Q: What does rev-vdW-DF2 give for the band of the antisymmetric Ru-C stretch of CH bonded to two C and Ru (one mode per cell) at the reacting site before the step O-Ru(EtCp)* + N2H4 → O-Ru(NHNH2)* + EtCpH (earlier: Ru(EtCp)(dmpd) binds at O-H and loses dmpd as Hdmpd; dmpd = 2,4-dimethylpentadienyl) on α-cristobalite SiO2(101) with 4.9 single silanols per nm² (1.6 nm² cell) (remark: such values missed their lab check in r2SCAN+rVV10; less sure, as it couples to atoms that were held)?
A: The wave number (harmonic) is 486 cm⁻¹.

Task: estimate the rev-vdW-DF2 result for the band of the C-H stretch of CH3 bonded to C (the higher in wavenumber of 2 such; one mode per cell) at the reacting site after the step O-H* + AlEt3 → O-AlEt2* + C2H6 on hydroxylated m-HfO₂(1̄11) surface (OH coverage: 2.3 nm⁻² terminal, 2.3 nm⁻² bridging) (supercell cross-section 1.3 nm²) (remark: such values missed their lab check in r2SCAN+rVV10; the product may have lower forms).
Answer: wave number (harmonic) 2946 cm⁻¹

Q: What does HSE06 at r2SCAN's lattice give for the Nᵢ–Nᵢ complex in aluminium nitride (charge +2, Cs symmetry, local vibrational mode: the 3rd highest of 4, mainly a stretch of N-N)?
A: The wave number within the harmonic approximation is 1206 cm⁻¹.

Q: What does rev-vdW-DF2 give for the band of the N-H stretch of NH bonded to C and two Co (one mode per cell) at the reacting site after the step aniline → NHPh* + H* (aniline dissociates at a bond to H) on clean Co(0001) (supercell cross-section 0.8 nm²) (remark: such values missed their lab check in r2SCAN+rVV10; the product may have lower forms)?
A: The wave number (harmonic) is 3269 cm⁻¹.

Task: estimate the DFT-PBEsol result for the band of the O-H stretch of hydrogen-bonded OH bonded to Hf and In (one mode per cell) at the reacting site before the step O-H* + O-HfCl3* → (O)2HfCl2* + HCl (earlier: HfCl4 binds at O-H and loses Cl as HCl) on amorphous InGaZnO4 with 6.9 OH per nm² (1.2 nm² cell) (remark: such values missed their lab check in r2SCAN+rVV10; one small patch, and a learned potential made the glass).
Answer: wave number (harmonic) 2556 cm⁻¹

Q: What does DFT-r2SCAN give for the B(Ga)–Nᵢ complex in gallium mononitride (charge +3, Cs symmetry, local vibrational mode: the 3rd highest of 13)?
A: The wave number within the harmonic approximation is 1144 cm⁻¹ and the localised-mode wavenumber in the harmonic approximation for ¹⁵N rather than ¹⁴N on the defect's N site is 1120 cm⁻¹.

Task: estimate the DFT-PBEsol result for the band of the Al-C stretch of CH3 bonded to Al (mixed with the rock of CH3 bonded to Al; one mode per cell) at the reacting site before the step Cl* + AlMe2* → AlMe2Cl (earlier: AlMe2Cl monomer dissociates at its bond to Cl) on clean Rh(111) (supercell cross-section 1.0 nm²) (remark: such values missed their lab check in r2SCAN+rVV10).
Answer: wave number (harmonic) 659 cm⁻¹

Q: What does rev-vdW-DF2 give for the band of the La-O stretch of O bonded to La and Mo (mixed with the antisymmetric La-O stretch of O bonded to three La and Mo; the lower in wavenumber of 2 such; 2 modes per cell) at the reacting site after the step MoO2Cl2 → MoO2Cl* + Cl* on bare hexagonal-structure La₂O₃(0001) slab (supercell cross-section 1.2 nm²) (remark: such values missed their lab check in r2SCAN+rVV10; the product may have lower forms)?
A: The mean harmonic wavenumber weighted by IR intensity is 317 cm⁻¹.